| formula | symmetry | system | functional | average volume per atom [Å³ per atom] |
|---|---|---|---|---|
| Cu3WAsSe3 | No. 3 | spin polarisation off | r2SCAN meta-GGA | 22 |
| Ti5GeSb3 | P63/mcm | - | GGA-PBEsol | 17 |
| Sr5Cu2O8 | I4/mmm | - | r2SCAN+U | 14 |
| Ag21Cd3Si7BO32 | No. 146 | - | r2SCAN meta-GGA | 13 |